First-principles data

## Sr4Co3RuO12 in P2/m
r2SCAN+U results
mean atomic volume: 11.8 Å3/atom

## Al2O4V in #74
HSE results
mean atomic volume: 9.7 Å3/atom

## GeMoO5 in #85, spin-restricted
r2SCAN+rVV10 results
mean atomic volume: 12.3 Å3/atom

## MoN5NbZr in #2
r²SCAN results
magnetization M: 0.00 μB/atom

## Ni8Sc5Y3 in #221
r²SCAN results
mean atomic volume: 16.9 Å3/atom

## Mn2Te5Y2 in #71
r2SCAN+rVV10 results
theoretical density: 5.27 g/cm^3
energy relative to the most stable decomposition products: 67 meV atom⁻¹
crystal binding energy relative to isolated atoms: 4.25 eV per atom

## NiTe5Ti2 in #63
r2SCAN+rVV10 results
magnetization M: 0.00 μB/atom

## AsCrMnO3Sr2 in #129
r²SCAN results
largest local moment: 3.78 μB
saturation magnetisation μ_0M_s: 0.00 T
energy of the lowest non-ferromagnetic order relative to the ferromagnetic state: -275 meV per magnetic atom

## FeMgMoO4 in #74
r2SCAN+U, by a search for non-collinear orders results
net magnetic moment (non-collinear calculation): 3.29 μB per formula unit

## pyrochlore Bi2O7Zr2
derived from G0W0@HSE06 results
one-shot GW bandgap correction ΔEg on top of HSE06: 0.48 eV

## BiLaO6Sb in #15
r2SCAN+rVV10 results
calculated bandgap: 1.92 eV

## O2Sr in #15
r²SCAN results
theoretical density: 4.53 g/cm^3
energy relative to the most stable decomposition products: -104 meV atom⁻¹
crystal binding energy relative to isolated atoms: 4.59 eV per atom
experiment: O2Sr (tetragonal, I4/mmm): density 4.78 g/cm³ (298 K)

## SiNF in Pca21
HSE results
calculated bandgap: 7.22 eV

## Hg7MgTe8 in #160
r2SCAN+rVV10 results
magnetization M: 0.00 μB/atom

## BaBiCuF7 in P2/c
r²SCAN results
largest local moment: 0.76 μB
saturation magnetisation μ_0M_s: 0.00 T
energy of the lowest non-ferromagnetic order relative to the ferromagnetic state: -22.4 meV per magnetic atom

## IrV2O5 in Pm
r2SCAN+U results
theoretical density: 7.46 g/cm^3
energy relative to the most stable decomposition products: 77 meV atom⁻¹
DOS(EF): 0.18 per eV per atom

## LiMgSc5V2N8 in P3m1
r2SCAN+DMFT at 600 K with a fixed double counting, paramagnetic results
PM-state E_gap (DMFT): 0.0 eV
largest instantaneous local magnetic moment along one axis from DMFT: 2.06 μB
largest PM-state long-lived site magnetic moment along one axis calculated with DMFT: 1.25 μB

## CCuF6 in #140
r2SCAN+rVV10 results
formation energy: -1.85 eV per atom

## La2MgPtSe5 in Cc
r2SCAN+rVV10 results
theoretical density: 6.49 g/cm^3
energy relative to the most stable decomposition products: 52 meV atom⁻¹
crystal binding energy relative to isolated atoms: 4.99 eV per atom

## Co12PtRh3 in #229
r²SCAN results
calculated bandgap: 0.00 eV

## BO6Sn2V in #2
r2SCAN+rVV10 results
theoretical density: 5.56 g/cm^3
energy relative to the most stable decomposition products: 24 meV atom⁻¹
crystal binding energy relative to isolated atoms: 5.72 eV per atom

## Ga2Mg2O5 in #12
r²SCAN results
mean atomic volume: 9.9 Å3/atom

## Al6Fe4Mg3Pd6Zn in #123
r²SCAN results
theoretical density: 6.88 g/cm^3
crystal binding energy relative to isolated atoms: 4.11 eV per atom
DOS(EF): 0.291 per eV per atom

## CdIn2Pt in #63
r²SCAN results
mean atomic volume: 23.6 Å3/atom